DFT results

According to r2SCAN, with independent particles, tetragonal Ta7WGe8As8 (P4mm, no. 99) has an imaginary refractive index k of the film at 365 nm of 2.59 and an optical constant n of the film at a wavelength of 365 nm of 4.08.

At the HSE06+D3 level, trigonal PtSn2S6 (P-31m, no. 162) shows a magnetic moment per atom of 0.00 Bohr magnetons per atom.